Task: estimate the r2SCAN+rVV10 result for the reaction AsH2C(CH3)3(g) → AsHC(CH3)3* + H* (dissociative adsorption; AsHC(CH3)3 goes to the Ge atom and H to the Sn atom) at the two atoms of one dimer (bare Ge and bare Sn) on otherwise H-passivated Ge(001)-2×1 surface (lateral cell area of 2.56 nm²).
Answer: d_As-Ge (new bond, final state) 2.44 Å and d_H-Sn (new bond, final state) 1.72 Å